Calculated properties

With r2SCAN+rVV10, we obtain for CdIn4Sb4Se (space group #8) a shear modulus of 20 GPa and a Young's modulus of 54 GPa. With r²SCAN, we obtain for Zr15RuO32 (space group #1) a shear modulus of 112 GPa and a Young's modulus of 288 GPa.